[Boltzmann equation in r²SCAN, with Ti's mass set to 54.9] TiGe2O6 (space group P42/mnm), temperature: 300, grain: 20, mass of: Ti, mass: 54.9: share of κ_lat due to interband phonon tunnelling at room temperature (r2SCAN, Boltzmann equation, mass substitution on one element) = 4.88 %, four-phonon contribution to the total scattering rate of heat-carrying phonons at room temperature with one element's mass modified (BTE, r2SCAN) = 4.1 %, phonon mean free path at 50% cumulative lattice thermal conductivity at room temperature (BTE, r2SCAN, one element's mass changed) = 46.6 nm, r2SCAN phonon thermal conductivity in the a direction at room temperature from Boltzmann transport theory with one element's mass artificially altered = 15.95 W/mK, r2SCAN lattice thermal conductivity κ_lat in the b direction at room temperature from the Boltzmann transport equation with one element's mass altered = 15.95 W/mK, lattice thermal conductivity along the c axis at room temperature (BTE, r2SCAN, one element's mass modified) = 20.51 W/mK
[Boltzmann equation in r²SCAN, with Be's mass set to 24.3] orthorhombic BeGa2GeN4 (space group #31), temperature: 300, mass of: Be, mass: 24.3: share of κ_lat due to interband phonon tunnelling at room temperature (r2SCAN, Boltzmann equation, mass substitution on one element) = 0.24 %, four-phonon contribution to the total scattering rate of heat-carrying phonons at room temperature with one element's mass modified (BTE, r2SCAN) = 2.0 %, phonon mean free path at 50% cumulative lattice thermal conductivity at room temperature (BTE, r2SCAN, one element's mass changed) = 437.7 nm, r2SCAN phonon thermal conductivity in the a direction at room temperature from Boltzmann transport theory with one element's mass artificially altered = 62.05 W/mK, r2SCAN lattice thermal conductivity κ_lat in the b direction at room temperature from the Boltzmann transport equation with one element's mass altered = 72.10 W/mK, lattice thermal conductivity along the c axis at room temperature (BTE, r2SCAN, one element's mass modified) = 76.66 W/mK
[Boltzmann equation in r²SCAN, with Ca's mass set to 200] CaTeO3 (space group Pnma), temperature: 300, mass of: Ca, mass: 200.0: share of κ_lat due to interband phonon tunnelling at room temperature (r2SCAN, Boltzmann equation, mass substitution on one element) = 5.23 %, four-phonon contribution to the total scattering rate of heat-carrying phonons at room temperature with one element's mass modified (BTE, r2SCAN) = 5.1 %, phonon mean free path at 50% cumulative lattice thermal conductivity at room temperature (BTE, r2SCAN, one element's mass changed) = 27.4 nm, r2SCAN phonon thermal conductivity in the a direction at room temperature from Boltzmann transport theory with one element's mass artificially altered = 3.93 W/mK, r2SCAN lattice thermal conductivity κ_lat in the b direction at room temperature from the Boltzmann transport equation with one element's mass altered = 4.98 W/mK, lattice thermal conductivity along the c axis at room temperature (BTE, r2SCAN, one element's mass modified) = 4.99 W/mK
[Boltzmann equation in r²SCAN, with Au's mass set to 63.5] triclinic Au3CuO6 (space group #1), temperature: 300, mass of: Au, mass: 63.5: share of κ_lat due to interband phonon tunnelling at room temperature (r2SCAN, Boltzmann equation, mass substitution on one element) = 0.30 %, four-phonon contribution to the total scattering rate of heat-carrying phonons at room temperature with one element's mass modified (BTE, r2SCAN) = 3.9 %, phonon mean free path at 50% cumulative lattice thermal conductivity at room temperature (BTE, r2SCAN, one element's mass changed) = 128.1 nm, r2SCAN phonon thermal conductivity in the a direction at room temperature from Boltzmann transport theory with one element's mass artificially altered = 17.39 W/mK, r2SCAN lattice thermal conductivity κ_lat in the b direction at room temperature from the Boltzmann transport equation with one element's mass altered = 34.64 W/mK, lattice thermal conductivity along the c axis at room temperature (BTE, r2SCAN, one element's mass modified) = 39.20 W/mK
[Boltzmann equation in r²SCAN, with O's mass set to 4] rhombohedral Lu2O3 (space group #167), temperature: 300, mass of: O, mass: 4.0: share of κ_lat due to interband phonon tunnelling at room temperature (r2SCAN, Boltzmann equation, mass substitution on one element) = 1.00 %, four-phonon contribution to the total scattering rate of heat-carrying phonons at room temperature with one element's mass modified (BTE, r2SCAN) = 4.0 %, phonon mean free path at 50% cumulative lattice thermal conductivity at room temperature (BTE, r2SCAN, one element's mass changed) = 135.4 nm, r2SCAN phonon thermal conductivity in the a direction at room temperature from Boltzmann transport theory with one element's mass artificially altered = 28.14 W/mK, r2SCAN lattice thermal conductivity κ_lat in the b direction at room temperature from the Boltzmann transport equation with one element's mass altered = 28.14 W/mK, lattice thermal conductivity along the c axis at room temperature (BTE, r2SCAN, one element's mass modified) = 24.53 W/mK
[Boltzmann equation in r²SCAN, with Si's mass set to 72.6] trigonal O6Re2Si (space group #162), temperature: 300, mass of: Si, mass: 72.6: share of κ_lat due to interband phonon tunnelling at room temperature (r2SCAN, Boltzmann equation, mass substitution on one element) = 0.00 %, four-phonon contribution to the total scattering rate of heat-carrying phonons at room temperature with one element's mass modified (BTE, r2SCAN) = 1.0 %, phonon mean free path at 50% cumulative lattice thermal conductivity at room temperature (BTE, r2SCAN, one element's mass changed) = 135.5 nm, r2SCAN phonon thermal conductivity in the a direction at room temperature from Boltzmann transport theory with one element's mass artificially altered = 51.88 W/mK, r2SCAN lattice thermal conductivity κ_lat in the b direction at room temperature from the Boltzmann transport equation with one element's mass altered = 51.88 W/mK, lattice thermal conductivity along the c axis at room temperature (BTE, r2SCAN, one element's mass modified) = 44.27 W/mK
[Boltzmann equation in r²SCAN+rVV10, with Ta's mass set to 51] half-Heusler GeIrTa, temperature: 300, grain: 20, mass of: Ta, mass: 51.0: share of κ_lat due to interband phonon tunnelling at room temperature (r2SCAN, Boltzmann equation, mass substitution on one element) = 0.41 %, four-phonon contribution to the total scattering rate of heat-carrying phonons at room temperature with one element's mass modified (BTE, r2SCAN) = 2.5 %, phonon mean free path at 50% cumulative lattice thermal conductivity at room temperature (BTE, r2SCAN, one element's mass changed) = 189.5 nm, r2SCAN phonon thermal conductivity in the a direction at room temperature from Boltzmann transport theory with one element's mass artificially altered = 45.42 W/mK, r2SCAN lattice thermal conductivity κ_lat in the b direction at room temperature from the Boltzmann transport equation with one element's mass altered = 45.42 W/mK, lattice thermal conductivity along the c axis at room temperature (BTE, r2SCAN, one element's mass modified) = 45.42 W/mK
[Boltzmann equation in r²SCAN+rVV10, with Be's mass set to 72.6] BeGeN2 (space group P-4m2), temperature: 300, mass of: Be, mass: 72.6: share of κ_lat due to interband phonon tunnelling at room temperature (r2SCAN, Boltzmann equation, mass substitution on one element) = 0.00 %, four-phonon contribution to the total scattering rate of heat-carrying phonons at room temperature with one element's mass modified (BTE, r2SCAN) = 2.0 %, phonon mean free path at 50% cumulative lattice thermal conductivity at room temperature (BTE, r2SCAN, one element's mass changed) = 155.9 nm, r2SCAN phonon thermal conductivity in the a direction at room temperature from Boltzmann transport theory with one element's mass artificially altered = 81.97 W/mK, r2SCAN lattice thermal conductivity κ_lat in the b direction at room temperature from the Boltzmann transport equation with one element's mass altered = 81.97 W/mK, lattice thermal conductivity along the c axis at room temperature (BTE, r2SCAN, one element's mass modified) = 59.61 W/mK